* ordered AgIn0.5Al0.5O2 (space group P-3m1): r2SCAN lattice thermal conductivity κa at room temperature from r2SCAN BTE calculations 14.32 W/(m K), κL along b at room temperature (r2SCAN, phonon BTE) 14.32 W/(m K), κL,c(300 K) from DFT (r2SCAN) + phonon BTE 18.08 W/(m K), phonon mean-free-path at a normalised accumulated thermal conductivity of 0.5 at room temperature (Peierls–Boltzmann equation, r²SCAN) 41.4 nm, lattice contribution to the thermal conductivity at room temperature (directional average, single isotope per element, r2SCAN + BTE) 15.70 W/(m K), four-phonon scattering rate of heat-carrying phonons normalized to their total rate at room temperature (Boltzmann equation, r2SCAN functional) 12.4 %